Computed values

RPBE run on AcMg2Pd2 (I4/mmm), (112) surface finished: RPBE adsorption energy of H = -0.34 eV, CO adsorption energy (RPBE) = -0.58 eV, RPBE adsorption energy difference ΔE_H − ΔE_CO = 0.24 eV
RPBE run on HoNi2P2(103) surface (I4/mmm, No. 139) finished: RPBE adsorption energy of H = 0.31 eV
RPBE run on U3Fe4Ge4(121) surface (Immm, No. 71) finished: RPBE adsorption energy of H = -0.34 eV, CO adsorption energy (RPBE) = -1.50 eV, RPBE adsorption energy difference ΔE_H − ΔE_CO = 1.15 eV
RPBE run on ZrAgAu(001) surface (Cmcm, No. 63) finished: RPBE adsorption energy of H = -0.04 eV
RPBE run on V3Zn2Ga2Al5(113) surface (P4/mmm, No. 123) finished: RPBE adsorption energy of H = -0.47 eV
RPBE run on La2Rh2InSnGe2(013) surface (Immm, No. 71) finished: RPBE adsorption energy of H = -0.33 eV, CH3 adsorption energy (RPBE) = 0.48 eV, RPBE adsorption energy difference ΔE_H − ΔE_CH3 = -0.82 eV
RPBE run on Pt5SnP(001) surface (P4/mmm, No. 123) finished: RPBE adsorption energy of H = -0.31 eV
RPBE run on UNi4In(110) surface (F-43m, No. 216) finished: RPBE adsorption energy of H = -0.32 eV, CO adsorption energy (RPBE) = -1.48 eV, RPBE adsorption energy difference ΔE_H − ΔE_CO = 1.16 eV
RPBE run on LaCuBiSb(001) surface (P4/nmm, No. 129) finished: RPBE adsorption energy of H = -0.09 eV, CH3 adsorption energy (RPBE) = 0.65 eV, RPBE adsorption energy difference ΔE_H − ΔE_CH3 = -0.74 eV
RPBE run on NpGa2Ge (P4/mmm), (111) surface finished: RPBE adsorption energy of H = 0.06 eV, CO adsorption energy (RPBE) = -0.77 eV, RPBE adsorption energy difference ΔE_H − ΔE_CO = 0.83 eV
RPBE run on TcNi3Ge4(101) surface (Pm, No. 6) finished: RPBE adsorption energy of H = -0.17 eV
RPBE run on Nd3Ag4Si4 (Immm), (121) surface finished: RPBE adsorption energy of H = -0.37 eV